Simulation summary

RuIr₆Ag₃ in P3m1, no. 156 / HSE06 hybrid DFT (remark: doubtful: it includes the strain energy of another functional's geometry) / formation energy: 0.2 eV per atom
BaRh₂O₆ in P3̄1m, no. 162 / HSE06 hybrid DFT (remark: doubtful: it includes the strain energy of another functional's geometry) / formation energy: -1.1 eV per atom
ZrTi₂Nb₆ in C2/m, no. 12 / PET-OMat-S (machine-learned potential) / formation energy: 0.0 eV per atom
Sn2InN in R3m / DFT (PBEsol) / formation energy: 0.2 eV per atom
Zr₃NbO₈ in Pmm2, no. 25 / DFT (PBEsol) / formation energy: -3.3 eV per atom
Cs₄Ca₄AsPSb₂ in Ama2, no. 40 / PET-OMat-S+D3(BJ) (machine-learned potential) / formation energy: -0.8 eV per atom
Ti₂Ag₅ in R3̄m, no. 166 / MACE-MPA-0 (machine-learned potential) / formation energy: 0.0 eV per atom
TaNbRh₆ in P4/mmm, no. 123 / DFT (PBEsol) / formation energy: -0.6 eV per atom
Zn7HgSe7Te in P3m1 / DFT (PBEsol) / formation energy: -0.5 eV per atom
Na2YSbTe4 in P2/m / r2SCAN-L / formation energy: -1.0 eV per atom
C₃H₃BrN₂S₃ in P2₁/m, no. 11 / r2SCAN+D3(BJ) / formation energy: 0.1 eV per atom
AgCu₄In₃ in P3m1, no. 156 / PET-OMat-S (machine-learned potential) / formation energy: 0.2 eV per atom